tetragonal lanthanum nickel ruthenium germanide LaNiRuGe2 in I-4m2, (1 0 0) slab, 8.1 Å film
functional: HSE06
remark: doubtful: the cells may differ in a second way, such as a distortion that only some of them made, so their differences needn't come from the stated change
DOS within ~0.2 eV of E_F: 0.292 states/eV per atom

ZrCu3 in P63/mmc
functional: r²SCAN+SOC
enthalpy of formation: -0.08 eV/atom

rhombohedral intermetallic Pt2Cu3Al2 in R3m, (11-20) slab, 5.5 Å film
functional: PBEsol
work function φ: 4.52 eV

tetragonal intermetallic CoPd4Al5 in P4/mmm, (1 1 0) slab, 8.5 Å film
functional: HSE06
magnetic moment: 0.14 μB/atom